fcc Cu(100) with one adsorbed S atom per cell, 102 Å² surface cell by r2SCAN meta-GGA → mean Cu-S bond length between added atoms and substrate 2.26 Å